{"formula": "OH-terminated amorphous SiO2 (4.1 OH nm⁻²)", "case": "band of the bend of OH bonded to Si (mixed with the Si-O stretch of OH bonded to Si; motion of the slab's own bonds; the highest in wavenumber of 3 such; 2 modes per cell) at the reacting site before the step O-H* + O-Si(nPr)Cl2* → (O)2Si(nPr)Cl* + HCl (earlier: Si(nPr)Cl3 binds at O-H and loses Cl as HCl), slab model with a cell area of 1.5 nm²", "xc": "PBEsol", "remark": "not checked against measurements; one small patch, and a learned potential made the glass", "IIR per cell (E ⊥ surface) [km/mol]": 66}